Simulation summary

compound & space group & case & functional & largest local spin magnetic moment μ$_{spin}$ [Bohr magnetons] \\
\hline
chromium thiochloride (CrSCl) & P3m1 & 2D slab, 3 ML & HISS & 3.049 \\